Computed values

harmonic transition-state theory on r²SCAN+rVV10//rev-vdW-DF2 predicts that the dissociation of adsorbed HI into adsorbed H and I on Al-terminated Ni2Al3(10-11) (remark: the same calculation in rev-vdW-DF2 missed its lab check on barriers; the saddle is mainly another motion than the bond's breaking) has a log10 of the rate constant of the forward reaction in s⁻¹ at 200 °C of 12.4, a log10 of the rate constant of the forward reaction in s⁻¹ at 300 °C of 12.4, a log10 of the rate constant of the forward reaction in s⁻¹ at 400 °C of 12.4, a log10 of the reverse rate constant in s⁻¹ at 300 °C, per site at unit coverages of -8.3 and a log10 of the reactive sticking coefficient at 300 °C of 0.0.

HSE06 at r²SCAN's lattice predicts that Ti on Al's site next to interstitial H in wurtzite AlN (space group P63mc) (charge -1, Cs symmetry, local vibrational mode: the 2nd highest of 3) has a harmonic vibrational frequency of 1543 1/cm.

rev-vdW-DF2 on r²SCAN+rVV10 geometries gives the reaction C=C + HBr → C(Br)-CH of one molecule with one C=C bond in amorphous hydrogenated carbon (a-C:H) containing 36 at.% hydrogen (C96H54 model) (at one 1.34 Å bond picked as typical, with the attacked C bonded to 1 H and 2 C, and the double bond's other C to 3 C at angles of 114° and 123° to the bond) (remark: not checked against measurements; the glass is a bond-switching model; other bonds change too; the molecule is no longer intact at the start) a ΔE(free molecule + empty glass → pre-reaction complex) of 0.15 eV.

harmonic transition-state theory on r²SCAN+rVV10//rev-vdW-DF2 gives CH3CH(CH3)OH(ads) → CH3CH(CH3)O(ads) + H(ads) on Ru(0001) at a Cl precoverage of 5.9 nm⁻² (supercell area of 1.02 nm²) (remark: the same calculation in rev-vdW-DF2 missed its lab check on clean surfaces' barriers; any barrier to entering the layer is left out; may be too fast, as any rise to the separated fragments isn't counted) a log10(reaction probability per collision from the gas) at 300 °C, site blocking by the layer ignored of -2.3.

PBEsol on r²SCAN geometries predicts that antimony diffusing by the vacancy mechanism in rhodium aluminide (RhAl) (space group Pm-3m) (starting from Sb_Rh + V_Rh, lowest-energy pair with Sb moved to the Al site) (remark: not checked against measurements; may not be converged with the cell's size; the host rearranges differently round the pair and the lone vacancy) has a solute–vacancy binding energy (positive = attractive) of 0.29 eV.

r²SCAN on HSE06 geometries predicts that a pair made of interstitial vanadium and a substitutional gold dopant in silicon (Si) (charge +2, spin 1, about C2v symmetry, nucleus: Au with 4 Si at 2.42 to 2.48 Å and 1 V at 2.75 Å, part of the defect, 2.75 Å from the atom with the most spin) has an atomic spin population (Voronoi partitioning) of -0.093 electrons.

hybrid DFT (HSE06) gives Ba on Hf's site in monoclinic HfO2 (space group P21/c) (charge -1, spin 1/2, about C1 symmetry, nucleus: O with 3 Hf at 2.05 to 2.12 Å, 2.66 Å from the atom with the most spin) (remark: this charge is never the stable one) a net p-electron spin within the atom's projector augmented-wave sphere of 0.020 electrons.

DFT (r2SCAN) predicts that yttrium- and gadolinium-doped Pca2_1 ZrO2 with the two dopants on 3.12% and 3.12% of the cation sites respectively and 1.56% of the O sites vacant for charge compensation (cell and ions relaxed to zero stress, single Zr30YGdO63 SQS cell) has a ⟨ε^S⟩, static relative permittivity of 26.1, a κ along the long axis a (static, fixed strain) of 21.8, a static relative permittivity εr along the b axis at constant strain of 27.5 and a clamped static relative permittivity along the polar axis c of 29.1.